Computed values

decomposition of *Mo(C₆H₆)₂ to *Mo(C₆H₆) and *C₆H₆ on NH-modified Mo(321) (NH coverage 10.8 nm⁻²), periodic surface cell of 1.67 square nanometres | rev-vdW-DF2 (remark: a lower path may have been missed) | Mo-C distance in the transition state (breaking bond) 2.75 Å | magnitude of the transition state's imaginary frequency (rigid slab) 30 cm-1 | net Bader charge on the adsorbate in the transition state -0.35 e | zero-point correction to the forward barrier -0.09 eV